{"compound": "Cu2MgSiTeS3", "space_group": "Pmn21, orthorhombic", "method": "r2SCAN meta-GGA", "mixing enthalpy with respect to Pmn21 MgCu2SiS4 and Pmn21 MgCu2SiTe4 [meV/atom]": 45.71}
{"compound": "Cu2MgSiTe3S", "space_group": "Pc, monoclinic", "method": "r2SCAN meta-GGA", "mixing enthalpy with respect to Pmn21 MgCu2SiS4 and Pmn21 MgCu2SiTe4 [meV/atom]": 29.41}